DFT results

Pt$_{2}$Al$_{3}$ (space group P$\bar{3}$m1, no. 164), +0.5% uniaxial strain along [0001] by PBEsol → theoretical band gap 0.0 eV